DFT results

According to B2GP-PLYP-D3(BJ)//ωB97X-D3(BJ), the gas-phase dissociation AlMe3(NHMe2) → AlMe3 + HNMe2 (remark: not checked against measurements) has a 0 K bond dissociation energy of 1.19 eV.